Formula, Symmetry, System, Method, Result
Y20InSi11, Amm2, dilute In solute, r2SCAN, solution energy E_sol of the solute -1.20 eV; dopant ΔH_sol at saturation 0.32 eV; change in supercell volume induced by a single dopant atom 11.9 Å³; dopant–vacancy binding energy 0.04 eV
Sr6LaCr(BO3)6, R-3, -, HSE06, heat of formation -2.93 eV atom⁻¹
NdGa3, P6_3/mmc, -, r2SCAN, bulk modulus B 74 GPa
Ca7Ti8SnO24(100) slab, I-4m2, -, r2SCAN, surface energy γ 1.09 J/m2